According to DFT-PBEsol, the cesium indium chloride CsInCl4 (space group R-3m, rhombohedral) has a directional harmonic mean hole mass ⟨1/mh*⟩⁻¹ of 4.586 m0. According to DFT (LDA), rocksalt potassium iodide (external pressure of 4.5 GPa) has a directional harmonic mean hole mass ⟨1/mh*⟩⁻¹ of 0.663 m0. At the DFT-PBE level, cubic RbPbBr3 (space group Pm-3m) (at 6 GPa) shows a directional harmonic mean hole mass ⟨1/mh*⟩⁻¹ of 0.070 m0. At the DFT-PBE level, the zinc mercury telluride Zn3HgTe4 (space group R3m, rhombohedral) (remark: doubtful: the gap is so narrow that the bands may be inverted) shows a directional harmonic mean hole mass ⟨1/mh*⟩⁻¹ of 0.085 m0.